Computed values

DFT-PBEsol predicts that a (0 1 0)-oriented monoclinic GeSiAs2O surface [Cc] (9.5 Å slab) has a work function φ of 5.12 eV.
MACE-MPA-0 (machine-learned potential) gives tetragonal Sr2ZrRuO6 [P4/mmm] an E_f of -2.63 eV per atom.
revPBE predicts that a substitutional Ta impurity at the Zr site (Ta_Zr) in cubic Zr4Co7Ge6 [Im-3m] (sublattice concentration 1/8) has a density of electronic states g(E) within roughly 0.4 eV on either side of the Fermi level of 0.577 states/eV per atom.
DFT-PBE predicts that tetragonal GaSc4Al2N7 [I4mm] has a computed maximum bandgap in the neighbourhood of the Fermi energy of 0.310 eV and a computed ε(lowest unoccupied) − ε(highest occupied) of 0.310 eV.